Q: What does rev-vdW-DF2 give for the band of the C-C stretch of CH bonded to two C (mixed with the bend of CH bonded to two C; the highest in wavenumber of 4 such; 2 modes per cell) at the reacting site after the step O-H* + SiPh(OMe)3 → O-SiPh(OMe)2* + MeOH on a-SiO2 terminated by OH at an areal density of 4.1 nm⁻² (1.5 nm² supercell) (remark: such values missed their lab check in r2SCAN+rVV10; one small patch, and a learned potential made the glass; the product may have lower forms)?
A: The harmonic wavenumber (intensity-weighted mean) is 1582 cm-1.

Q: What does HSE06 at r²SCAN's lattice give for the (H(i)–N(i)) defect complex in 4H-silicon carbide (4H polytype, charge 0, Cs symmetry, local vibrational mode: the highest of 8, mainly a stretch of C-H)?
A: The harmonic wavenumber is 2973 cm-1.

Task: estimate the rev-vdW-DF2 result for the band of the symmetric Hf-Cl stretch of Cl bonded to Hf (one mode per cell) at the reacting site after the step Ge-H* + HfCl4 → Ge-HfCl3* + HCl on fully H-covered Ge(111) surface (one terminal H per first-layer Ge) (1.2 nm² supercell) (remark: the product may have lower forms).
Answer: harmonic wavenumber 373 cm-1

Q: What does DFT-PBEsol give for the band of the bend of CH bonded to two C and Hf (the 6th highest in wavenumber of 6 such; 3 modes per cell) at the reacting site after the step Si-H* + HfCp(NMe2)3 → Si-Hf(C5H5)(NMe2)2* + HNMe2 on Si(100)-(2×1)-H phase with all dimers doubly occupied as H–Si–Si–H (1.2 nm² supercell) (remark: the product may have lower forms)?
A: The harmonic wavenumber (intensity-weighted mean) is 784 cm-1.

Task: estimate the DFT (r2SCAN) result for Al on Ga's site next to interstitial H in InGaZnO4 (space group P2/m) (Ga and Zn ordered in rows, charge +1, C1 but nearly Cs symmetry, local vibrational mode: the 2nd highest of 4, a bend or wag of H across its bond to O).
Answer: harmonic wavenumber 864 cm-1 and harmonic wavenumber (¹⁸O in place of ¹⁶O at an O 0.97 Å from the defect's H) 862 cm-1

Q: What does hybrid DFT (HSE06) give for interstitial H in h-BN (space group P63/mmc) (at the measured lattice, charge +1, C3v symmetry, local vibrational mode: the only one, mainly a stretch of N-H)?
A: The harmonic wavenumber is 3225 cm-1.

Q: What does DFT-PBEsol give for the band of the bend of NH bonded to two Si (one mode per cell) at the reacting site after the step N-H* + SiMe3Cl → N-SiMe3* + HCl on β-Si3N4(0001) with 6.0 NH2 and 6.0 NH per nm² (1.5 nm² cell) (remark: such values missed their lab check in r2SCAN+rVV10; the product may have lower forms)?
A: The harmonic wavenumber is 1240 cm-1.

Task: estimate the PBEsol at r²SCAN's lattice result for N on O's site next to interstitial H in β-Ga2O3 (space group C2/m) (charge 0, at a 3-fold site of O, Cs symmetry, local vibrational mode: the 2nd highest of 3, a bend or wag of H across its bond to N).
Answer: harmonic wavenumber 1198 cm-1

Q: What does rev-vdW-DF2 give for the band of the O-H stretch of hydrogen-bonded OH bonded to two Al (one mode per cell) at the reacting site after the step O-HfCl3* + H2O → O-HfCl2(OH)* + HCl (earlier: HfCl4 binds at O-H and loses Cl as HCl) on hydroxyl-terminated α-Al2O3(0001) (15.3 μ-OH/nm²) (1.4 nm² supercell) (remark: such values missed their lab check in r2SCAN+rVV10; the product may have lower forms)?
A: The harmonic wavenumber is 3536 cm-1.

Task: estimate the HSE06 at r²SCAN's lattice result for interstitial H next to interstitial H in zinc-blende SiGe (space group F-43m) (an ordered alloy, charge 0, C2v symmetry, local vibrational mode: the highest of 4, mainly a stretch of H-H).
Answer: harmonic wavenumber (64-site cell, one k-point) 3918 cm-1

Task: estimate the DFT-PBEsol result for the band of the Hf-Cl stretch of Cl bonded to Hf (one mode per cell) at the reacting site after the step HfCl4 → HfCl3* + Cl* on bare m-HfO2(-111) (1.3 nm² supercell) (remark: such values missed their lab check in r2SCAN+rVV10; the product may have lower forms).
Answer: harmonic wavenumber 394 cm-1

Q: What does ωB97X-D3(BJ) give for gaseous Ir(NH2) (name: amidoiridium)?
A: The harmonic wavenumber (mode 1 of 6 in ascending order) is 157 cm-1, the harmonic wavenumber (mode 2 of 6 in ascending order) is 752 cm-1, the harmonic wavenumber (mode 3 of 6 in ascending order) is 800 cm-1, the harmonic wavenumber (mode 4 of 6 in ascending order) is 1565 cm-1, the harmonic wavenumber (mode 5 of 6 in ascending order) is 3577 cm-1 and the harmonic wavenumber (mode 6 of 6 in ascending order) is 3687 cm-1.

Task: estimate the HSE06 at r²SCAN's lattice result for the (N(As)–Va(As)) defect complex in zinc-blende gallium arsenide (space group F-43m, cubic) (charge -1, C1 symmetry, local vibrational mode: the 3rd highest of 3).
Answer: harmonic wavenumber (64-site cell, one k-point) 424 cm-1

Task: estimate the DFT (r2SCAN) result for the (Va(W)–H(i)) defect complex in 2H-tungsten diselenide (2H polytype, at the measured lattice, charge -1, C2v symmetry, local vibrational mode: the 3rd highest of 3, a bend or wag of H across its bonds to W and W) (remark: the ground state's spin is unsure; may depend on the cell's size and k-points).
Answer: harmonic wavenumber 798 cm-1 and harmonic wavenumber (D in place of the defect's H) 567 cm-1

Q: What does DFT (r2SCAN) give for N(i) in wurtzite gallium nitride (space group P6_3mc, hexagonal) (charge +1, Cs symmetry, local vibrational mode: the 2nd highest of 2, in a phonon gap) (remark: its lab check passed, but had no case like this)?
A: The harmonic wavenumber is 407 cm-1, the harmonic wavenumber (¹⁵N in place of ¹⁴N at the defect's N) is 401 cm-1 and the harmonic wavenumber (¹⁵N in place of ¹⁴N at an N 1.26 Å from the defect's N) is 401 cm-1.

Task: estimate the ωB97X-D3(BJ) result for gaseous CFI (name: fluoroiodomethylene).
Answer: harmonic wavenumber (mode 1 of 3 in ascending order) 307 cm-1, harmonic wavenumber (mode 2 of 3 in ascending order) 615 cm-1 and harmonic wavenumber (mode 3 of 3 in ascending order) 1217 cm-1